Computed values

bare Si(100), with buckled dimers (p(2×2)), Cl atom (in Cl3W; bonded to W, and to Si of the surface; one of 2 alike) of reacted WCl5 (split into Cl3W (on Si) and 2 × Cl (on Si)), coverage 0.85 per nm² | PBEsol ΔSCF on r²SCAN+rVV10 geometries (remark: not checked against measurements; other products may be lower) | Cl 2p3/2 XPS chemical shift referenced to the Cl atom bonded to H in the free HCl molecule -2.67 eV
clean (0001)-oriented α-Al$_{2}$O$_{3}$ surface, Cl atom (bonded to Al of the surface) of the adsorbed product of the step BCl3 → BCl2* + Cl*, surface concentration Γ = 0.73 nm⁻² | PBEsol ΔSCF on r²SCAN+rVV10 geometries (remark: not checked against measurements; the product may have lower forms) | Cl 2p3/2 XPS chemical shift referenced to the Cl atom bonded to B in the free BCl$_{3}$ molecule -3.60 eV